Calculated properties

We ran GGA-PBEsol on Po2SO3 (space group Pn-3m) and found that its mh* (harmonic average over directions) is 0.916 m_0 and its maximum phonon frequency at Γ (simulation cell) is 409.9 1/cm.
When ordered Sr0.25Ca0.75ZrO3 (space group P-42m) is calculated with TM (remark: doubtful), the mh* (harmonic average over directions) is 0.855 m_0.
When a freestanding sheet of Cu2SnCl6 (space group R-3) (2-layer) is calculated with vdW-DF-cx, the mh* (harmonic average over directions) is 1.976 m_0.
We ran r²SCAN on FrAlPo2 (space group C2/c) and found that its mh* (harmonic average over directions) is 0.806 m_0.
We ran r²SCAN on LiCrBr4 (space group P2/m) and found that its mh* (harmonic average over directions) is 1.224 m_0 and its largest on-site spin moment is 2.852 μ_B.
When Ag6AsPO8 (space group R3) is calculated with PBEsol+D3, the mh* (harmonic average over directions) is 2.051 m_0.
We ran GGA-PBEsol on BeZnHg3Te5 (space group P1) and found that its mh* (harmonic average over directions) is 0.085 m_0 and its energy of mixing ΔE_mix (reference states: BeZn4Te5 and BeHg4Te5, both in space group I-4) is 3.008 meV/atom.
We ran rev-vdW-DF2 on RuAg2O2F4 (space group C2/m) (remark: doubtful) and found that its mh* (harmonic average over directions) is 2.066 m_0.